Computed values

- LuO<sub>3</sub>Y [P2<sub>1</sub>/m]: DD-RSH-CAM+SOC theoretical minimum direct band gap 5.254 eV
- ordered Al<sub>0.25</sub>In<sub>0.75</sub>Se<sub>2</sub> [Cm]: r²SCAN+D3(BJ) ΔH<sub>f</sub> -0.6 eV atom⁻¹
- Se<sub>3</sub>Ti<sub>2</sub> [R-3c]: DFT-r2SCAN density ρ 5.329 g/cc, mean distance to the closest neighbouring atom 2.550 Å, a 6.396 Å, cell parameter along the c axis 17.56 Å, average Ti-site bond length (6 nearest neighbors) 2.586 Å
- As<sub>6</sub>Mg<sub>4</sub>SbV [Cm], lattice fixed to that of Mg<sub>4</sub>VPAs<sub>6</sub>: DFT-r2SCAN (remark: without LO-TO splitting) maximum zone-center phonon frequency (no LO-TO splitting) 364 1/cm